CsCl-type LiPb, -1.2% axial strain in the [110] direction | PBEsol | density of states N(E) averaged over approximately E_F ± 0.2 eV 0.340 states/eV per atom | avg. Fermi velocity v_F 13.90 10⁵ m/s | strain energy 0.454 meV/atom | uniaxial stress (tension positive) -0.547 GPa